Calculated properties

We ran LAK on ordered Mg₀.₂Zn₀.₈Se in R3m (cell parameters taken from CdZn₄Se₅) and found that its calculated minimum direct band gap is 2.421 eV.

We ran DFT-r2SCAN on ScAlSi2O7 in C2 and found that its calculated minimum direct band gap is 5.256 eV.

We ran HSE06@PBE on a sheet of Bi2Se2Te (+1% biaxial strain in its plane) and found that its calculated minimum direct band gap is 1.754 eV.

When ordered SnGe₀.₅Si₁.₅N₄ in Pm (-0.5% equibiaxial strain in (001)) is calculated with HSE06@PBE, the calculated minimum direct band gap is 3.424 eV.